First-principles data

An In atom (neighbours O at 2.07, 2.10, 2.13, 2.15 and 2.17 Å; nearest metal Ga at 3.02 Å; 2.26 Å from the defect) at an O vacancy (charge +2; the missing O was bonded to 1 In, 1 Ga and 1 Zn; nearest metals Zn at 2.0 Å, In at 2.3 Å, Ga at 2.9 Å, Zn at 3.2 Å and Ga at 3.3 Å) in low-density a-InGaZnO₄ (ρ = 4.75 g/cm³) was studied in LAK on r2SCAN geometries (remark: such values missed their lab check, which had only other elements; a learned potential made the glass), where its ¹¹⁵In quadrupolar coupling constant C_Q equals 196 MHz and its asymmetry parameter of the nuclear quadrupole interaction equals 0.65. An In atom (bonded to 6 O at 2.10 to 2.48 Å) in amorphous multicomponent oxide with In, Ga and Zn cations in a mole ratio of 5:1:3 (defect-free, quenched sample 4) was studied in HSE06 on r2SCAN geometries (remark: such values missed their lab check, which had only other elements; a learned potential made the glass), where its ¹¹⁵In quadrupolar coupling constant C_Q equals 157 MHz. An In atom (bonded to 6 O; 3.17 Å from the defect) at interstitial H (charge -1; as a hydroxyl; nearest metals In at 2.6 Å, In at 2.8 Å, Zn at 2.8 Å, In at 2.9 Å and Zn at 3.0 Å) in amorphous In-Ga-Zn oxide (In:Ga:Zn = 4:2:3) was studied in r²SCAN (remark: such values missed their lab check, which had only other elements; a learned potential made the glass; it may ionize in a larger cell; metals trap two of the electrons, and in HSE06 such forms are almost never as stable as charge +1), where its ¹¹⁵In quadrupolar coupling constant C_Q equals 243 MHz and its asymmetry parameter of the nuclear quadrupole interaction equals 0.15. An In atom (bonded to 6 O at 2.09 to 2.34 Å) in amorphous multicomponent oxide with In, Ga and Zn cations in a mole ratio of 4:1:1 (defect-free, quenched sample 3) was studied in LAK on r2SCAN geometries (remark: such values missed their lab check, which had only other elements; a learned potential made the glass), where its ¹¹⁵In quadrupolar coupling constant C_Q equals -207 MHz. Within HSE06 on r2SCAN geometries, an In atom (bonded to 5 O; to 4 O without the defect; 3.71 Å from the defect) at an O vacancy holding one H (charge -1; as H on metal; the missing O was bonded to 2 In and 1 Ga; nearest metals In at 1.4 Å, In at 1.9 Å, Ga at 2.2 Å, In at 3.4 Å and In at 3.4 Å) in amorphous In-Ga oxide (In:Ga = 2:1) (remark: such values missed their lab check, which had only other elements; a learned potential made the glass; metals trap two of the electrons, and in HSE06 such forms are almost never as stable as charge +1) is found to have a ¹¹⁵In quadrupolar coupling constant C_Q of 236 MHz. Within LAK on r2SCAN geometries, an In atom (bonded to 6 O; 2.61 Å from the defect) at interstitial H (charge -1; as a hydroxyl; nearest metals In at 2.5 Å, In at 2.6 Å, In at 2.7 Å, Zn at 2.8 Å and In at 2.8 Å) in amorphous In-Ga-Zn oxide (In:Ga:Zn = 3:1:1) (remark: such values missed their lab check, which had only other elements; a learned potential made the glass; metals trap two of the electrons, and in HSE06 such forms are almost never as stable as charge +1; includes a lasting rearrangement of the glass) is found to have a ¹¹⁵In quadrupolar coupling constant C_Q of 214 MHz. An In atom (bonded to 5 O; 3.35 Å from the defect) at an O vacancy (charge +2; the missing O was bonded to 2 Ga and 1 Zn; nearest metals Ga at 1.7 Å, Zn at 1.9 Å, Ga at 1.9 Å, Zn at 3.3 Å and In at 3.3 Å) in amorphous multicomponent oxide with In, Ga and Zn cations in a mole ratio of 1:1:2 was studied in HSE06 on r2SCAN geometries (remark: such values missed their lab check, which had only other elements; a learned potential made the glass; the structure isn't a minimum in HSE06; includes a lasting rearrangement of the glass), where its ¹¹⁵In quadrupolar coupling constant C_Q equals -421 MHz. An In atom (bonded to 6 O at 2.12 to 2.44 Å) in amorphous In2O3 (defect-free, quenched sample 3) was studied in r2SCAN with semicore states (remark: such values missed their lab check, which had only other elements; a learned potential made the glass), where its ¹¹⁵In quadrupolar coupling constant C_Q equals 219 MHz. An In atom (bonded to 5 O and 1 H; to 6 O without the defect; 2.37 Å from the defect) at an O vacancy holding one H (charge +1; as H on metal; the missing O was bonded to 4 In; nearest metals In at 2.2 Å, In at 2.3 Å, In at 2.4 Å, In at 2.5 Å and In at 3.7 Å) in amorphous In-Ga oxide (In:Ga = 1:1) was studied in r²SCAN (remark: such values missed their lab check, which had only other elements; a learned potential made the glass), where its ¹¹⁵In quadrupolar coupling constant C_Q equals 284 MHz and its asymmetry parameter of the nuclear quadrupole interaction equals 0.52. Within r²SCAN, an In atom (bonded to 5 O at 2.07 to 2.20 Å) in amorphous multicomponent oxide with In, Ga and Zn cations in a mole ratio of 5:1:6 (defect-free, quenched sample 2) (remark: such values missed their lab check, which had only other elements; a learned potential made the glass) is found to have a ¹¹⁵In quadrupolar coupling constant C_Q of 210 MHz and an asymmetry parameter of the nuclear quadrupole interaction of 0.53. An In atom (bonded to 6 O at 2.16 to 2.37 Å) in amorphous indium-zinc oxide (2:1 In:Zn) (defect-free, quenched sample 1) was studied in r²SCAN (remark: such values missed their lab check, which had only other elements; a learned potential made the glass), where its ¹¹⁵In quadrupolar coupling constant C_Q equals 193 MHz and its asymmetry parameter of the nuclear quadrupole interaction equals 0.72. An In atom (bonded to 5 O at 2.07 to 2.25 Å) in amorphous In-Ga-Zn oxide (In:Ga:Zn = 2:2:1) (defect-free, quenched sample 1) was studied in r²SCAN (remark: such values missed their lab check, which had only other elements; a learned potential made the glass), where its ¹¹⁵In quadrupolar coupling constant C_Q equals 310 MHz and its asymmetry parameter of the nuclear quadrupole interaction equals 0.33. An In atom (bonded to 5 O; 3.28 Å from the defect) at an O vacancy holding two H (charge 0; as two H on metals; the missing O was bonded to 4 Ga; nearest metals Ga at 1.6 Å, Ga at 2.1 Å, Ga at 2.3 Å, Ga at 2.3 Å and Ga at 3.2 Å) in amorphous indium-gallium oxide (1:2 In:Ga) was studied in r²SCAN (remark: such values missed their lab check, which had only other elements; a learned potential made the glass), where its ¹¹⁵In quadrupolar coupling constant C_Q equals 155 MHz and its asymmetry parameter of the nuclear quadrupole interaction equals 0.81. An In atom (bonded to 6 O at 2.08 to 2.41 Å) in amorphous indium-zinc oxide (1:1 In:Zn) (defect-free, quenched sample 4) was studied in r2SCAN with semicore states (remark: such values missed their lab check, which had only other elements; a learned potential made the glass), where its ¹¹⁵In quadrupolar coupling constant C_Q equals 257 MHz. Within HSE06 on r2SCAN geometries, an In atom (bonded to 5 O; to 6 O without the defect; 2.10 Å from the defect) at an O vacancy holding one H (charge -1; as H on metal; the missing O was bonded to 3 In and 1 Zn; nearest metals In at 1.7 Å, In at 2.1 Å, In at 2.5 Å, In at 2.7 Å and Zn at 3.7 Å) in amorphous multicomponent oxide with In, Ga and Zn cations in a mole ratio of 3:1:2 (remark: such values missed their lab check, which had only other elements; a learned potential made the glass; it may ionize in a larger cell; metals trap two of the electrons, and in HSE06 such forms are almost never as stable as charge +1; the sign means little, as η is near 1) is found to have a ¹¹⁵In quadrupolar coupling constant C_Q of 214 MHz. Within r²SCAN, an In atom (bonded to 6 O; to 7 O without the defect; 2.60 Å from the defect) at an O vacancy (charge 0; the missing O was bonded to 4 In; nearest metals In at 1.7 Å, In at 2.3 Å, In at 2.6 Å, In at 2.7 Å and Ga at 3.4 Å) in amorphous multicomponent oxide with In, Ga and Zn cations in a mole ratio of 10:1:1 (remark: such values missed their lab check, which had only other elements; a learned potential made the glass; it may ionize in a larger cell) is found to have a ¹¹⁵In quadrupolar coupling constant C_Q of -148 MHz and an asymmetry parameter of the nuclear quadrupole interaction of 0.61. Within r2SCAN with semicore states, an In atom (bonded to 6 O at 2.09 to 2.41 Å) in amorphous multicomponent oxide with In, Ga and Zn cations in a mole ratio of 1:3:2 (defect-free, quenched sample 3) (remark: such values missed their lab check, which had only other elements; a learned potential made the glass; the sign means little, as η is near 1) is found to have a ¹¹⁵In quadrupolar coupling constant C_Q of -99 MHz. An In atom (bonded to 5 O; 3.00 Å from the defect) at interstitial H (charge -1; as a hydroxyl; nearest metals In at 2.5 Å, Zn at 2.6 Å, Ga at 2.6 Å, In at 2.6 Å and In at 3.0 Å) in amorphous multicomponent oxide with In, Ga and Zn cations in a mole ratio of 2:1:1 was studied in HSE06 on r2SCAN geometries (remark: such values missed their lab check, which had only other elements; a learned potential made the glass; it may ionize in a larger cell; metals trap two of the electrons, and in HSE06 such forms are almost never as stable as charge +1; includes a lasting rearrangement of the glass), where its ¹¹⁵In quadrupolar coupling constant C_Q equals -157 MHz. Within LAK on r2SCAN geometries, an In atom (bonded to 5 O; to 6 O without the defect; 3.72 Å from the defect) at an O vacancy (charge +2; the missing O was bonded to 4 In; nearest metals In at 2.3 Å, In at 2.5 Å, In at 2.6 Å, In at 2.7 Å and Zn at 3.2 Å) in amorphous indium-zinc oxide (5:1 In:Zn) (remark: such values missed their lab check, which had only other elements; a learned potential made the glass; the sign means little, as η is near 1) is found to have a ¹¹⁵In quadrupolar coupling constant C_Q of -164 MHz. An In atom (bonded to 5 O at 2.11 to 2.18 Å) in amorphous indium-gallium oxide (3:1 In:Ga) (defect-free, quenched sample 2) was studied in HSE06 on r2SCAN geometries (remark: such values missed their lab check, which had only other elements; a learned potential made the glass; the sign means little, as η is near 1), where its ¹¹⁵In quadrupolar coupling constant C_Q equals -196 MHz. Within HSE06 on r2SCAN geometries, an In atom (with a share of the trapped electrons; neighbours O at 2.12, 2.16, 2.18 and 2.46 Å; nearest metal Ga at 2.67 Å; 1.44 Å from the defect) at an O vacancy (charge 0; the missing O was bonded to 1 In, 2 Ga and 1 Zn; nearest metals In at 1.4 Å, Ga at 1.8 Å, Zn at 2.5 Å, Ga at 2.5 Å and Ga at 3.5 Å) in amorphous multicomponent oxide with In, Ga and Zn cations in a mole ratio of 1:2:1 (remark: such values missed their lab check, which had only other elements; a learned potential made the glass) is found to have a ¹¹⁵In quadrupolar coupling constant C_Q of 319 MHz and an asymmetry parameter of the nuclear quadrupole interaction of 0.72. Within HSE06 on r2SCAN geometries, an In atom (bonded to 5 O; 2.83 Å from the defect) at interstitial H (charge -1; as H on metal; nearest metals Ga at 1.7 Å, In at 2.3 Å, Ga at 2.5 Å, In at 2.8 Å and In at 3.1 Å) in amorphous indium-gallium oxide (1:5 In:Ga) (remark: such values missed their lab check, which had only other elements; a learned potential made the glass; usually not the lowest form at this charge) is found to have a ¹¹⁵In quadrupolar coupling constant C_Q of 336 MHz. Within LAK on r2SCAN geometries, an In atom (bonded to 6 O; 3.54 Å from the defect) at an O vacancy (charge +2; the missing O was bonded to 1 In and 2 Ga; nearest metals Ga at 2.2 Å, In at 2.3 Å, Ga at 2.4 Å, Ga at 3.4 Å and Zn at 3.5 Å) in amorphous In-Ga-Zn oxide (In:Ga:Zn = 2:3:1) (remark: such values missed their lab check, which had only other elements; a learned potential made the glass) is found to have a ¹¹⁵In quadrupolar coupling constant C_Q of -99 MHz. Within LAK on r2SCAN geometries, an In atom (bonded to 6 O; 3.92 Å from the defect) at interstitial H (charge -1; as a hydroxyl; nearest metals Zn at 2.2 Å, Zn at 2.4 Å, Zn at 2.4 Å, Zn at 2.4 Å and Zn at 2.4 Å) in amorphous indium-zinc oxide (1:3 In:Zn) (remark: such values missed their lab check, which had only other elements; a learned potential made the glass; it may ionize in a larger cell; metals trap two of the electrons, and in HSE06 such forms are almost never as stable as charge +1) is found to have a ¹¹⁵In quadrupolar coupling constant C_Q of 141 MHz. Within LAK on r2SCAN geometries, an In atom (with a share of the trapped electrons; neighbours O at 2.10, 2.14, 2.21 and 2.57 Å; nearest metal Ga at 2.67 Å; 1.56 Å from the defect) at an O vacancy holding one H (charge -1; as H on metal; the missing O was bonded to 1 In and 2 Ga; nearest metals Ga at 1.5 Å, In at 1.6 Å, Ga at 2.3 Å, Ga at 3.3 Å and Zn at 3.6 Å) in amorphous In-Ga-Zn oxide (In:Ga:Zn = 1:4:1) (remark: such values missed their lab check, which had only other elements; a learned potential made the glass; metals trap two of the electrons, and in HSE06 such forms are almost never as stable as charge +1) is found to have a ¹¹⁵In quadrupolar coupling constant C_Q of -306 MHz and an asymmetry parameter of the nuclear quadrupole interaction of 0.42.